First-principles data

Formula	Space group	Case	Theory	Result
V2O5	P21/m	temperature: 300	Boltzmann equation in PET-MAD, on a structure that the potential relaxed and DFT didn't	phonon mean free path at 50% cumulative lattice thermal conductivity at 300 K (BTE, machine-learning potential) 12.3 nm
Zn16SnP12	C2/c	temperature: 300	Boltzmann equation in PET-MAD, on a structure that the potential relaxed and DFT didn't	phonon mean free path at 50% cumulative lattice thermal conductivity at 300 K (BTE, machine-learning potential) 2.7 nm; 300 K lattice thermal conductivity (LTC) along a from the Peierls–Boltzmann equation using a machine-learned potential 0.90 W/mK; lattice thermal conductivity κb at 300 K from BTE calculations with an ML potential 0.94 W/mK; phonon thermal conductivity along the c axis at 300 K from the BTE with an ML potential 0.60 W/mK
MgZnAsI	P-3m1	temperature: 300	Boltzmann equation in PET-MAD, on a structure that the potential relaxed and DFT didn't	phonon mean free path at 50% cumulative lattice thermal conductivity at 300 K (BTE, machine-learning potential) 13.8 nm
Lu2Cu6ScIn3O12	P-31m	temperature: 300, grain: 50	Boltzmann equation in PET-MAD, on a structure that the potential relaxed and DFT didn't	phonon mean free path at 50% cumulative lattice thermal conductivity at 300 K (BTE, machine-learning potential) 123.5 nm; 300 K lattice thermal conductivity (LTC) along a from the Peierls–Boltzmann equation using a machine-learned potential 12.09 W/mK; lattice thermal conductivity κb at 300 K from BTE calculations with an ML potential 12.09 W/mK; average lattice thermal conductivity at 300 K for a grain size of 50 nm (BTE, machine-learning potential) 4.22 W/mK
Sn3TeSe2	Pnma	temperature: 300	Boltzmann equation in PET-MAD, on a structure that the potential relaxed and DFT didn't	phonon mean free path at 50% cumulative lattice thermal conductivity at 300 K (BTE, machine-learning potential) 13.7 nm